Simulation summary

isolated neutral H–Ga diatomic system, spin-polarized (unrestricted), lowest state found
functional: scalar-relativistic r2SCAN
excess of α over β electrons at an interatomic distance of 1.2 Å: 0.00
excess of α over β electrons at an interatomic distance of 1.3 Å: 0.00